Calculated properties

| formula | symmetry | functional | remark | E − E(Pnnm ordering) [meV per atom] |
|---|---|---|---|---|
| Ba2OS | Cc | DFT-r2SCAN | doubtful: two programs disagree under PBEsol | -18.02 |